First-principles data

[r2SCAN on r2SCAN+rVV10 geometries] bare Cu(111) slab, adsorbed product of the step Cu(acac)2 → Cu(acac)* + acac*, coverage 1.14 × 10¹⁴ cm⁻² (remark: the product may have lower forms): work function with the adsorbate = 3.62 eV